{"compound": "non-crystalline In2O3", "system": "O atom (neighbours In at 2.13 Å (which has 5 O), In at 2.15 Å (6 O), In at 2.25 Å (5 O), In at 2.35 Å (6 O); 2.44 Å from the defect) at an O vacancy holding one H (charge +1; as H on metal; the missing O was bonded to 4 In; nearest metals In at 2.3 Å, In at 2.4 Å, In at 2.5 Å, In at 2.6 Å and In at 3.5 Å)", "method": "DFT-r2SCAN", "remark": "such values missed their lab check; a learned potential made the glass", "¹⁷O NMR quadrupolar coupling parameter C_Q [MHz]": 2.57, "η (EFG)": 0.56}
{"compound": "a-GaZnO (Ga:Zn = 1:1)", "system": "O atom (bonded to 2 Ga and 1 Zn; 3.18 Å from the defect) at an O vacancy (charge 0; the missing O was bonded to 1 Ga and 2 Zn; nearest metals Ga at 1.4 Å, Zn at 1.5 Å, Zn at 1.8 Å, Ga at 3.3 Å and Ga at 3.4 Å)", "method": "DFT-r2SCAN", "remark": "such values missed their lab check; a learned potential made the glass", "¹⁷O NMR quadrupolar coupling parameter C_Q [MHz]": 4.14, "η (EFG)": 0.62}
{"compound": "amorphous In-Ga-Zn oxide (In:Ga:Zn = 2:1:3)", "system": "O atom (bonded to 1 In and 2 Ga at 1.82 to 2.10 Å), defect-free, quenched sample 5", "method": "r2SCAN with semicore states", "remark": "such values missed their lab check; a learned potential made the glass", "¹⁷O NMR quadrupolar coupling parameter C_Q [MHz]": 3.79}
{"compound": "a-GaZnO (Ga:Zn = 1:2)", "system": "O atom (bonded to 4 Zn; 3.63 Å from the defect) at interstitial H (charge -1; as a hydroxyl; nearest metals Ga at 2.4 Å, Ga at 2.6 Å, Zn at 2.6 Å, Zn at 2.8 Å and Zn at 3.0 Å)", "method": "HSE06 on r2SCAN geometries", "remark": "such values missed their lab check; a learned potential made the glass; metals trap two of the electrons, and in HSE06 such forms are almost never as stable as charge +1", "¹⁷O NMR quadrupolar coupling parameter C_Q [MHz]": -1.49}
{"compound": "a-InGaZnO (In:Ga:Zn = 10:1:1)", "system": "O atom (bonded to 3 In and 1 Ga; 2.52 Å from the defect) at an O vacancy holding two H (charge 0; as two H on metals; the missing O was bonded to 2 In and 1 Ga; nearest metals In at 1.8 Å, In at 2.1 Å, Ga at 2.9 Å, In at 3.2 Å and In at 3.5 Å)", "method": "DFT-r2SCAN", "remark": "such values missed their lab check; a learned potential made the glass", "¹⁷O NMR quadrupolar coupling parameter C_Q [MHz]": -3.20, "η (EFG)": 0.45}
{"compound": "amorphous In-Ga oxide (In:Ga = 3:1)", "system": "O atom (bonded to 4 In; 3.51 Å from the defect) at an O vacancy (charge +2; the missing O was bonded to 4 In; nearest metals In at 2.5 Å, In at 2.6 Å, In at 2.7 Å, In at 2.8 Å and Ga at 2.9 Å)", "method": "DFT-r2SCAN", "remark": "such values missed their lab check; a learned potential made the glass; the sign means little, as η is near 1", "¹⁷O NMR quadrupolar coupling parameter C_Q [MHz]": 3.32, "η (EFG)": 0.99}
{"compound": "amorphous In-Ga-Zn oxide (In:Ga:Zn = 3:1:1)", "system": "O atom (bonded to 3 In and 1 Zn; 2.98 Å from the defect) at an O vacancy holding one H (charge +1; as H on metal; the missing O was bonded to 1 In and 2 Ga; nearest metals Ga at 1.9 Å, Ga at 2.2 Å, In at 2.8 Å, In at 3.4 Å and In at 3.5 Å)", "method": "HSE06 on r2SCAN geometries", "remark": "such values missed their lab check; a learned potential made the glass", "¹⁷O NMR quadrupolar coupling parameter C_Q [MHz]": 4.03}
{"compound": "a-GaZnO (Ga:Zn = 2:1)", "system": "O atom (bonded to 2 Ga and 1 Zn; 3.56 Å from the defect) at interstitial H (charge -1; as a hydroxyl; nearest metals Ga at 2.4 Å, Ga at 2.6 Å, Ga at 2.8 Å, Ga at 2.9 Å and Ga at 3.1 Å)", "method": "LAK on r2SCAN geometries", "remark": "such values missed their lab check; a learned potential made the glass; metals trap two of the electrons", "¹⁷O NMR quadrupolar coupling parameter C_Q [MHz]": 5.67}
{"compound": "amorphous In-Ga oxide (In:Ga = 1:2)", "system": "O atom (bonded to 1 In and 3 Ga; 3.90 Å from the defect) at an O vacancy (charge 0; the missing O was bonded to 3 In and 1 Ga; nearest metals In at 1.7 Å, Ga at 2.1 Å, In at 2.3 Å, In at 2.4 Å and Ga at 3.0 Å)", "method": "DFT-r2SCAN", "remark": "such values missed their lab check; a learned potential made the glass", "¹⁷O NMR quadrupolar coupling parameter C_Q [MHz]": 3.48, "η (EFG)": 0.35}
{"compound": "a-InZnO (In:Zn = 5:1)", "system": "O atom (bonded to 4 In; 3.67 Å from the defect) at interstitial H (charge -1; as a hydroxyl; nearest metals In at 2.4 Å, In at 2.7 Å, In at 2.8 Å, In at 2.8 Å and Zn at 3.2 Å)", "method": "DFT-r2SCAN", "remark": "such values missed their lab check; a learned potential made the glass; it may ionize in a larger cell; metals trap two of the electrons, and in HSE06 such forms are almost never as stable as charge +1; includes a lasting rearrangement of the glass", "¹⁷O NMR quadrupolar coupling parameter C_Q [MHz]": 4.00, "η (EFG)": 0.55}
{"compound": "amorphous In-Zn oxide (In:Zn = 1:2)", "system": "O atom (bonded to 2 In and 2 Zn; 2.89 Å from the defect) at an O vacancy (charge +2; the missing O was bonded to 4 Zn; nearest metals Zn at 2.0 Å, Zn at 2.1 Å, Zn at 2.3 Å, Zn at 2.5 Å and Zn at 3.5 Å)", "method": "LAK on r2SCAN geometries", "remark": "such values missed their lab check; a learned potential made the glass; includes a lasting rearrangement of the glass", "¹⁷O NMR quadrupolar coupling parameter C_Q [MHz]": -2.01}
{"compound": "a-InGaZnO (In:Ga:Zn = 1:4:1)", "system": "O atom (bonded to 3 Ga; 3.93 Å from the defect) at interstitial H (charge -1; as a hydroxyl; nearest metals Ga at 2.5 Å, Zn at 2.5 Å, Ga at 2.5 Å, Ga at 2.5 Å and Ga at 2.7 Å)", "method": "LAK on r2SCAN geometries", "remark": "such values missed their lab check; a learned potential made the glass; metals trap two of the electrons, and in HSE06 such forms are almost never as stable as charge +1; includes a lasting rearrangement of the glass", "¹⁷O NMR quadrupolar coupling parameter C_Q [MHz]": 4.90}
{"compound": "a-InGaZnO (In:Ga:Zn = 2:1:2)", "system": "O atom (bonded to 1 In and 2 Zn at 1.94 to 2.07 Å), sample 5, generated by quenching, no defect introduced", "method": "LAK on r2SCAN geometries", "remark": "such values missed their lab check; a learned potential made the glass", "¹⁷O NMR quadrupolar coupling parameter C_Q [MHz]": -2.17}
{"compound": "amorphous In-Ga-Zn oxide (In:Ga:Zn = 1:2:1)", "system": "O atom (bonded to 3 Ga; 3.76 Å from the defect) at interstitial H (charge -1; as a hydroxyl; nearest metals In at 2.7 Å, In at 2.9 Å, Ga at 3.1 Å, Ga at 3.2 Å and In at 3.2 Å)", "method": "DFT-r2SCAN", "remark": "such values missed their lab check; a learned potential made the glass; metals trap two of the electrons, and in HSE06 such forms are almost never as stable as charge +1; includes a lasting rearrangement of the glass", "¹⁷O NMR quadrupolar coupling parameter C_Q [MHz]": 4.91, "η (EFG)": 0.65}
{"compound": "amorphous In-Ga-Zn oxide (In:Ga:Zn = 2:3:1)", "system": "O atom (bonded to 1 In and 2 Ga; 3.67 Å from the defect) at an O vacancy holding one H (charge -1; as H on metal; the missing O was bonded to 1 In and 2 Ga; nearest metals In at 1.8 Å, Ga at 1.8 Å, Ga at 2.4 Å, Zn at 2.8 Å and In at 2.9 Å)", "method": "HSE06 on r2SCAN geometries", "remark": "such values missed their lab check; a learned potential made the glass; metals trap two of the electrons, and in HSE06 such forms are almost never as stable as charge +1", "¹⁷O NMR quadrupolar coupling parameter C_Q [MHz]": 4.53}
{"compound": "a-InGaZnO (In:Ga:Zn = 1:3:6)", "system": "O atom (bonded to 4 Zn; 3.25 Å from the defect) at interstitial H (charge -1; as a hydroxyl; nearest metals Zn at 2.6 Å, Zn at 2.7 Å, Zn at 2.9 Å, Ga at 3.0 Å and In at 3.2 Å)", "method": "DFT-r2SCAN", "remark": "such values missed their lab check; a learned potential made the glass; it may ionize in a larger cell; metals trap two of the electrons, and in HSE06 such forms are almost never as stable as charge +1", "¹⁷O NMR quadrupolar coupling parameter C_Q [MHz]": 2.30, "η (EFG)": 0.17}